Compound; Space group; Case; Theory; Remark; net spin magnetisation per cell [Bohr magnetons]; Maximum atom-resolved spin moment [Bohr magnetons]
ringwoodite (Mg₂SiO₄); -; bromine replacing oxygen (Br_O), 1 in 32; r²SCAN; -; 1; 0.122
scheelite-type VYO₄; -; tellurium replacing yttrium (Te_Y), 1 in 4; LDA+U; -; 1; 0.957
InSc₄Y₃N₈; R3m, #160; neutral scandium vacancy (V_Sc) (site 3 of 4), 48-atom cell; r²SCAN; doubtful: the moment doesn't fit the electron count, so bands are partly filled on this k-mesh; 2.125; 0.373
GdNbO4; C2/c; H substituting for O (4-fold site), 3.12% H; r²SCAN; -; 55; 6.933